DFT results

[r2SCAN+U+rVV10 shifted to the HSE06 gap] RbMnI3 (space group P-1): real part of the refractive index at 589 nm with the electric field 40° off the a axis = 1.89, refractive index n at 10° from [010] (λ = 589 nm) = 1.91, refractive index n for 589 nm light polarised at 45° to the c axis = 1.93
[r2SCAN+rVV10] C11H11N3 (space group C2, #5): energy above the ground-state hull = 181 meV per atom, cohesive energy of the solid = 5.01 eV atom⁻¹, density = 1.36 g/cc
[r2SCAN] α-Ta5Si3 (space group I4/mcm, #140): reflectance at a wavelength of 450 nm = 46 %, reflectance at a wavelength of 550 nm = 51 %, reflectance at a wavelength of 633 nm = 53 %, reflectance at a wavelength of 650 nm = 53 %
[HSE06] thallium lead plutonium sulfide (Tl2PbPuS4) (space group P2/m, #10): calculated bandgap = 0.53 eV
[r2SCAN+rVV10] KTlCdCl6 (space group P312): number of 3p electrons per potassium atom in filled states = 6.0, occupied K 3p band center relative to the valence band maximum = -10.90 eV, number of 6s electrons per thallium atom in filled states = 1.0, occupied Tl 6s band center relative to the valence band maximum = -5.47 eV, number of 6p electrons per thallium atom in filled states = 1.3, number of 4d electrons per cadmium atom in filled states = 10
[r2SCAN] Tl4UO2(PO4)2 (space group P42/nmc): Vzz(Tl) = 2.00 ×10²¹ V/m², Tl quadrupolar asymmetry parameter ηQ = 0.10, Vzz(U) = 83.6 ×10²¹ V/m², U quadrupolar asymmetry parameter ηQ = 0.00, Vzz(P) = -2.78 ×10²¹ V/m², P quadrupolar asymmetry parameter ηQ = 0.94
[r2SCAN+U] Mn(SO4)2 (space group R3, #146): total magnetic moment per atom = 0.27 Bohr magnetons per atom
[HSE06] strontium calcium silver germanide (SrCa2Ag2Ge2) (space group R-3m, #166): calculated bandgap = 0.00 eV
[r2SCAN] SrCaSn6 intermetallic (space group P-6m2, #187): number of 5s electrons per tin atom in filled states = 1.7, occupied Sn 5s band centre relative to EF = -6.84 eV, number of 5p electrons per tin atom in filled states = 2.7, occupied Sn 5p band centre relative to EF = -2.84 eV
[r2SCAN] promethium bismuth protactinium oxide (PmBiPa2O8) (space group Pmmm, #47): Pa–O nearest-neighbor distance = 2.30 angstrom, Pm–O nearest-neighbor distance = 2.42 angstrom, Bi–O nearest-neighbor distance = 2.43 angstrom
[r2SCAN] MoCrRhIr intermetallic (space group Pmmm, #47): μ_0M_s = 0.33 T, spin polarisation at the Fermi level = -39 %
[r2SCAN+SOC] niobium iron carbide (Nb4FeC2) (space group Cmcm, #63): MAE/V = 0.37 MJ/m³, magnetocrystalline energy = 0.22 meV per magnetic atom, magnetocrystalline anisotropy field μ₀H_A = 4.4 T, κ (magnetic hardness) = 3.24, BH_max limit = 9 kJ/m³, spin part of the magnetisation = 0.21 T